formula & symmetry & system & functional & remark & result \\
\hline
zinc-blende ZnTe & - & Ru at an interstitial site & r2SCAN+rVV10 & the spin is unsure; a lower state may be missing & unpaired electrons (charge +2) 0.0; unpaired electrons (charge 0) 2; unpaired electrons (charge -2) 0.0; local moment on the Ru atom (charge 0, in its PAW sphere) 1.71 μB \\
wurtzite CdSe & #186 & O at an interstitial site & r2SCAN+rVV10 & the spin is unsure; a lower state may be missing & unpaired electrons (charge +1) 1; unpaired electrons (charge 0) 0.0; local moment on the O atom (charge +1, in its PAW sphere) 0.19 μB \\
YAl3N4 (yttrium aluminum nitride) & #8 & As replacing N, an ordered alloy, on the 2a site with 4 Al neighbours at a mean 2.02 Å & r2SCAN meta-GGA & a lower state may be missing & unpaired electrons (charge +3) 1; unpaired electrons (charge +2) 0.0; unpaired electrons (charge +1) 1; unpaired electrons (charge 0) 0.0; local moment on the As atom (charge +3, in its PAW sphere) 0.20 μB; local moment on the As atom (charge +1, in its PAW sphere) 0.22 μB \\
rhombohedral MoS2 & - & Ru replacing Mo & r2SCAN+rVV10 & the spin is unsure & unpaired electrons (charge +2) 0.0; unpaired electrons (charge +1) 1; local moment on the Ru atom (charge +1, in its PAW sphere) 0.31 μB \\
B1 MgO & - & C replacing O & r2SCAN meta-GGA & the spin is unsure & unpaired electrons (charge +4) 0.0; unpaired electrons (charge +1) 3; unpaired electrons (charge 0) 2; unpaired electrons (charge -1) 1; unpaired electrons (charge -2) 0.0; local moment on the C atom (charge +1, in its PAW sphere) 1.23 μB \\
cubic TiSrO3 & #221 & Cr replacing Ti & r2SCAN meta-GGA & - & unpaired electrons (charge +2) 0.0; unpaired electrons (charge +1) 1; unpaired electrons (charge 0) 2; unpaired electrons (charge -1) 3; local moment on the Cr atom (charge +1, in its PAW sphere) 1.02 μB; local moment on the Cr atom (charge 0, in its PAW sphere) 1.80 μB \\
ZnInGaO4 (zinc indium gallium oxide) & #160 & W replacing Zn & r2SCAN meta-GGA & the spin is unsure & unpaired electrons (charge +4) 0.0; unpaired electrons (charge +3) 1; local moment on the W atom (charge +3, in its PAW sphere) 0.79 μB \\
In3AlAs4 (indium aluminum arsenide) & #215 & Ni replacing Al, an ordered alloy & r2SCAN+rVV10 & - & unpaired electrons (charge 0) 3; unpaired electrons (charge -1) 2; local moment on the Ni atom (charge 0, in its PAW sphere) 1.27 μB; local moment on the Ni atom (charge -1, in its PAW sphere) 1.19 μB \\
2H-MoSe2 & - & Mg at an interstitial site & r2SCAN+rVV10 & a lower state may be missing & unpaired electrons (charge +2) 0.0; unpaired electrons (charge +1) 1; unpaired electrons (charge 0) 0.0; local moment on the Mg atom (charge +1, in its PAW sphere) 0.04 μB \\
BN & #216 & Cu replacing B & r2SCAN meta-GGA & the spin is unsure & unpaired electrons (charge +1) 3; unpaired electrons (charge 0) 2; unpaired electrons (charge -1) 1; unpaired electrons (charge -2) 0.0; local moment on the Cu atom (charge +1, in its PAW sphere) 0.88 μB; local moment on the Cu atom (charge 0, in its PAW sphere) 0.75 μB \\
zinc-blende GeSi & F-43m & Cu on Ge's site & r2SCAN meta-GGA & - & unpaired electrons (charge -1) 0.0; unpaired electrons (charge -2) 1 \\
monoclinic HfO2 & #14 & N at an interstitial site & r2SCAN meta-GGA & the spin is unsure; a lower state may be missing; the guest may have taken a host atom's site & unpaired electrons (charge -3) 0.0 \\
B4C & #8 & Mo at an interstitial site & r2SCAN meta-GGA & the spin is unsure; a lower state may be missing & unpaired electrons (charge +2) 0.0; unpaired electrons (charge +1) 1; unpaired electrons (charge 0) 0.0; unpaired electrons (charge -1) 1; unpaired electrons (charge -2) 0.0; local moment on the Mo atom (charge +1, in its PAW sphere) 0.63 μB \\
fluorite CeO2 & - & Mo at an interstitial site & r2SCAN meta-GGA & the spin is unsure; a lower state may be missing & unpaired electrons (charge +6) 0.0; unpaired electrons (charge +4) 2; unpaired electrons (charge +2) 0.0; local moment on the Mo atom (charge +4, in its PAW sphere) 1.39 μB \\
2H-WSe2 & - & Ru at an interstitial site & r2SCAN+rVV10 & the spin is unsure; a lower state may be missing & unpaired electrons (charge +2) 0.0; unpaired electrons (charge +1) 3; unpaired electrons (charge -1) 1; unpaired electrons (charge -2) 0.0; local moment on the Ru atom (charge +1, in its PAW sphere) 1.64 μB; local moment on the Ru atom (charge -1, in its PAW sphere) 0.46 μB \\
4H-SiC & - & W replacing Si, on the 2a site with 4 C neighbours at a mean 1.88 Å & r2SCAN meta-GGA & the spin is unsure & unpaired electrons (charge +2) 0.0; unpaired electrons (charge +1) 1; unpaired electrons (charge 0) 2; local moment on the W atom (charge +1, in its PAW sphere) 0.76 μB; local moment on the W atom (charge 0, in its PAW sphere) 1.52 μB \\
cubic Y2O3 & - & C at an interstitial site & r2SCAN meta-GGA & the spin is unsure; a lower state may be missing & unpaired electrons (charge +4) 0.0; unpaired electrons (charge +3) 1; unpaired electrons (charge +2) 0.0; unpaired electrons (charge +1) 1; unpaired electrons (charge 0) 2; unpaired electrons (charge -1) 1 \\
HfZrO4 (hafnium zirconium oxide) & #4 & C replacing Zr, an ordered alloy & r2SCAN meta-GGA & - & unpaired electrons (charge -4) 0.0; local moment on the C atom (charge +3, in its PAW sphere) 0.00 μB; local moment on the C atom (charge -3, in its PAW sphere) 0.36 μB \\
hexagonal GeO2 & - & Sn replacing Ge & r2SCAN meta-GGA & - & unpaired electrons (charge +1) 1; unpaired electrons (charge 0) 0.0 \\
bixbyite Dy2O3 & - & N replacing O & r2SCAN meta-GGA & the spin is unsure; 4f moments left out & unpaired electrons (charge +3) 2; unpaired electrons (charge +2) 1; unpaired electrons (charge 0) 1; unpaired electrons (charge -1) 0.0; local moment on the N atom (charge +3, in its PAW sphere) 0.88 μB; local moment on the N atom (charge +2, in its PAW sphere) 0.46 μB \\
wurtzite ZnO & #186 & Mn at an interstitial site & r2SCAN meta-GGA & a lower state may be missing & unpaired electrons (charge +4) 3; unpaired electrons (charge +3) 4; unpaired electrons (charge +2) 5; local moment on the Mn atom (charge +4, in its PAW sphere) 2.82 μB; local moment on the Mn atom (charge +3, in its PAW sphere) 3.65 μB; local moment on the Mn atom (charge +2, in its PAW sphere) 4.39 μB \\
wurtzite CdS & #186 & C replacing S & r2SCAN+rVV10 & the spin is unsure & unpaired electrons (charge +3) 1; unpaired electrons (charge 0) 2; unpaired electrons (charge -1) 1; unpaired electrons (charge -2) 0.0; local moment on the C atom (charge +3, in its PAW sphere) 0.22 μB; local moment on the C atom (charge 0, in its PAW sphere) 0.67 μB \\
ZrO2 (zirconium oxide) & #29 & Cr replacing Zr & r2SCAN meta-GGA & - & unpaired electrons (charge +2) 0.0; unpaired electrons (charge +1) 1; unpaired electrons (charge 0) 2; unpaired electrons (charge -1) 3; unpaired electrons (charge -2) 4; local moment on the Cr atom (charge +1, in its PAW sphere) 1.11 μB \\
Si2ON2 & Cmc21 & interstitial Au & r2SCAN meta-GGA & the spin is unsure; a lower state may be missing & unpaired electrons (charge +2) 1; unpaired electrons (charge +1) 0.0; unpaired electrons (charge 0) 1; unpaired electrons (charge -1) 0.0; local moment on the Au atom (charge +2, in its PAW sphere) 0.35 μB; local moment on the Au atom (charge 0, in its PAW sphere) 0.37 μB \\
Si2CN4 & #41 & B replacing Si & r2SCAN meta-GGA & - & unpaired electrons (charge 0) 1; unpaired electrons (charge -1) 0.0 \\
A-La2O3 & - & Pd replacing La & r2SCAN meta-GGA & the spin is unsure & unpaired electrons (charge +2) 1; unpaired electrons (charge +1) 0.0; unpaired electrons (charge -1) 0.0; unpaired electrons (charge -3) 0.0; local moment on the Pd atom (charge +2, in its PAW sphere) 0.47 μB \\
InAl7N8 (indium aluminum nitride) & #8 & Bi replacing Al, an ordered alloy, on the 2a site with 4 N neighbours at a mean 1.91 Å & r2SCAN meta-GGA & - & unpaired electrons (charge +2) 0.0; unpaired electrons (charge +1) 1; unpaired electrons (charge 0) 0.0; unpaired electrons (charge -1) 1; local moment on the Bi atom (charge +1, in its PAW sphere) 0.05 μB; local moment on the Bi atom (charge -1, in its PAW sphere) 0.34 μB \\
wurtzite AlN & - & Pd replacing Al & r2SCAN meta-GGA & the spin is unsure & unpaired electrons (charge +2) 1; unpaired electrons (charge +1) 2; unpaired electrons (charge 0) 3; unpaired electrons (charge -1) 2; unpaired electrons (charge -2) 1; unpaired electrons (charge -3) 0.0 \\
beta-Si3N4 & - & Au at an interstitial site & r2SCAN meta-GGA & the spin is unsure; a lower state may be missing & unpaired electrons (charge +1) 0.0; unpaired electrons (charge 0) 1; unpaired electrons (charge -1) 0.0; local moment on the Au atom (charge 0, in its PAW sphere) 0.34 μB \\
GeSi3 & P-4m2 & Be on Si's site, an ordered alloy, on the 2g site with 2 Si + 2 Ge neighbours at a mean 2.38 Å & r2SCAN meta-GGA & - & unpaired electrons (charge 0) 0.0; unpaired electrons (charge -1) 1; unpaired electrons (charge -2) 0.0; local moment on the Be atom (charge -1, in its PAW sphere) 0.04 μB \\
ScAl7N8 (scandium aluminum nitride) & #8 & Cl at an interstitial site, an ordered alloy & r2SCAN meta-GGA & the spin is unsure; a lower state may be missing & unpaired electrons (charge +4) 1; unpaired electrons (charge +1) 0.0; unpaired electrons (charge 0) 1; unpaired electrons (charge -1) 0.0; local moment on the Cl atom (charge +4, in its PAW sphere) 0.00 μB; local moment on the Cl atom (charge 0, in its PAW sphere) 0.18 μB \\
zinc-blende InP & - & Pd at an interstitial site & r2SCAN+rVV10 & the spin is unsure; a lower state may be missing & unpaired electrons (charge +1) 1; unpaired electrons (charge 0) 0.0; local moment on the Pd atom (charge +1, in its PAW sphere) 0.20 μB \\